{"formula": "SrPt₂InSb", "sg": "P2₁/m, no. 11", "xc": "PET-MAD-S 1.6 (machine-learned potential)", "cell volume per atom [Å^3/atom]": 23.3}
{"formula": "CsLiCdTe₂", "sg": "I4̄m2, no. 119", "case": "(100) facet, 9.2 Å film", "xc": "HSE06", "surface energy σ [J m⁻²]": 0.29}
{"formula": "TaCo₂B₄", "sg": "Immm, no. 71", "case": "(001) facet, 6.2 Å film", "xc": "PBEsol", "workfunction [eV]": 5.10}
{"formula": "anti-rutile Ti₂N", "case": "Nb-on-Ti substitution, 1 in 16", "xc": "r2SCAN", "substitution energy E_sub [eV]": 0.69}
{"formula": "WO₂Cl₂", "case": "S-on-Cl substitution in a sheet, 25% S", "xc": "HSE06", "remark": "doubtful", "valence band maximum below the vacuum level [eV]": 7.97}
{"formula": "HfZr₂CN₂", "sg": "I4/mmm, no. 139", "case": "(110) facet, 6.9 Å film", "xc": "HSE06", "remark": "doubtful: it includes the strain energy of another functional's geometry", "surface energy σ [J m⁻²]": 1.63}
{"formula": "Mn₂CoAl", "sg": "F4̄3m, no. 216", "xc": "AM05", "remark": "doubtful: the moment doesn't fit the electron count, so bands are partly filled on this k-mesh", "max. atomic spin moment m_s [μ_B]": 3.180}
{"formula": "MgPt2Ga", "sg": "P63/mmc", "case": "(10-10) surface, 11.0 Å film", "xc": "r2SCAN+SOC", "electronic density of states near the Fermi level (within about 0.2 eV) [states/eV per atom]": 0.384}
{"formula": "ilmenite-type ZnSnO₃", "sg": "R3̄, no. 148", "case": "P-on-Zn substitution, 25% P", "xc": "r2SCAN", "lattice parameter a [Å]": 5.349}
{"formula": "lakargiite (CaZrO₃)", "case": "Cd-on-Zr substitution, 1 in 8", "xc": "r2SCAN+D3(BJ)", "remark": "doubtful: it includes the strain energy of another functional's geometry", "substitution energy E_sub [eV]": 11.15}
{"formula": "Y₃GeTe₂", "sg": "Immm, no. 71", "case": "neutral Te monovacancy, 30-atom cell", "xc": "r2SCAN+SOC", "electronic density of states near the Fermi level (within about 0.4 eV) [states/eV per atom]": 0.356}
{"formula": "W3Se2Te4", "sg": "P3m1", "case": "In substituting for W (site 2 of 3), 1 in 12", "xc": "vdW-DF3-opt2", "theoretical E_LUMO − E_HOMO [eV]": 0.000}